Calculated properties

Task: estimate the r2SCAN result for trigonal Li2MnO6Te (P-31c, trigonal).
Answer: computed lowest direct bandgap 2.89 eV

Q: What does PBE give for rhombohedral Ni2SmZn (R-3m, rhombohedral)?
A: The density ρ is 8.68 g/cc and the D(EF) is 0.58 per eV per atom.

Task: estimate the r²SCAN+rVV10 result for orthorhombic PbS4SnTl2 (P2_12_12, orthorhombic).
Answer: modulus of rigidity 8 GPa and modulus of elasticity in tension 22 GPa

Q: What does r2SCAN give for CaRh6As4 (P-6m2)?
A: The density ρ is 9.31 g/cc, the energy above the convex hull of competing phases is -12 meV atom⁻¹, the atomization energy per atom is 4.91 eV/atom and the D(EF) is 0.47 per eV per atom.

Q: What does r2SCAN give for cubic AgCaMgSr (F-43m, cubic)?
A: The density ρ is 3.54 g/cc, the energy above the convex hull of competing phases is 117 meV atom⁻¹, the atomization energy per atom is 2.20 eV/atom and the D(EF) is 0.88 per eV per atom.

Q: What does r2SCAN give for Ca3Sb2 (I-43d)?
A: The density ρ is 3.67 g/cc, the energy above the convex hull of competing phases is 146 meV atom⁻¹ and the atomization energy per atom is 3.34 eV/atom.

Task: estimate the r²SCAN+rVV10 result for orthorhombic C4N6 (Cmce, orthorhombic).
Answer: density ρ 1.65 g/cc, energy above the convex hull of competing phases 712 meV atom⁻¹ and atomization energy per atom 5.28 eV/atom

Q: What does r2SCAN give for orthorhombic B2H7K (Pbca, orthorhombic)?
A: The density ρ is 1.04 g/cc, the energy above the convex hull of competing phases is 41 meV atom⁻¹ and the atomization energy per atom is 3.24 eV/atom.

Measurements on SnSe (Pnma) find a formation enthalpy of -88.6 kJ/mol, or -0.459 eV/atom.
Q: What does r2SCAN give for SnSe (P63mc)?
A: The formation energy is -0.38 eV/atom.

Task: estimate the r²SCAN+D4 result for triclinic C7H8S2 (P1, triclinic).
Answer: volume per atom 11.9 Å³/atom

Q: What does HSE06 give for triclinic KMoO6V (P-1, triclinic)?
A: The computed lowest direct bandgap is 4.31 eV.

Q: What does r²SCAN+rVV10 give for tetragonal CdSe4SnTl2 (P4/nbm, tetragonal)?
A: The formation energy is -0.55 eV/atom.